Calculated properties

ordered Mg0.6Zn0.4 in Immm, orthorhombic by HSEsol => theoretical band-gap energy 0.00 eV